Computed values

We ran SevenNet-l3i5 (machine-learned potential) on a neutral Mg-on-Ba antisite in BaMgSi in Pnma (24-atom cell, from the pure elements) and found that its formation energy is 1.17 eV.

When neutral antisite gold on the copper sublattice (next to 1 Au, 1 In and 6 Sn) in Au2Cu3InSn6 in R-3, no. 148 (24-site supercell, all Δμ = 0 relative to the elemental phases) is calculated with rev-vdW-DF2 (remark: doubtful: it includes the strain energy of another functional's geometry), the formation energy is -0.03 eV.

When a neutral vacant tin site (site 1 of 3) in Si7Sn3 in Imm2, no. 44 (supercell size: 30 atoms, chemical potential limit: Sn-rich) is calculated with rev-vdW-DF2 (remark: doubtful: it includes the strain energy of another functional's geometry), the formation energy is -0.60 eV.

We ran r2SCAN+rVV10 on a neutral Ti vacancy (next to 4 Co, 6 Ti and 4 Zn) in Ti4CoZn3 in P4/mmm (32-atom cell, from the pure elements) (remark: doubtful: a missing or small moment may come from starting with too little spin, or none) and found that its formation energy is 1.54 eV.

We ran vdW-DF3-opt2 on a neutral Ta vacancy (next to 6 Ge, 7 Ta and 1 V) in Ta9VGe6 in Amm2 (32-atom cell, from the pure elements) (remark: doubtful: it includes the strain energy of another functional's geometry) and found that its formation energy is 0.82 eV.

We ran r2SCAN+SOC on a neutral vacant carbon site (site 1 of 3) in C5HfZr4 in C2/m, no. 12 (30-site supercell, all Δμ = 0 relative to the elemental phases) (remark: doubtful: it includes the strain energy of another functional's geometry) and found that its formation energy is 1.11 eV.

We ran SCAN+rVV10 on a neutral vacant bromine site (site 2 of 3) in Br2ClZr in Amm2, no. 38 (32-site supercell, all Δμ = 0 relative to the elemental phases) (remark: doubtful: it includes the strain energy of another functional's geometry) and found that its formation energy is 4.14 eV.

We ran r²SCAN on neutral antisite zirconium on the gold sublattice (site 1 of 2) in Au2Ti3Zr3 in Pmm2, no. 25 (32-site supercell, all Δμ = 0 relative to the elemental phases) and found that its formation energy is 2.52 eV.